Computed values

According to PBEsol, the band of the O-H stretch of weakly hydrogen-bonded OH bonded to Si (the lower in wavenumber of 2 such; 2 modes per cell) at the reacting site after the step O-SiMe3* + AlCl3 → O-AlCl2* + SiMe3Cl (earlier: SiMe3(NMe2) binds at O-H and loses NMe2 as HNMe2) on (101)-oriented alpha-cristobalite SiO2 with 4.9 Q3 Si-OH surface sites per nm² (computational cell 1.6 nm² in area) (remark: the product may have lower forms) has an average length of the bonds undergoing the stretching vibration of 0.986 Å.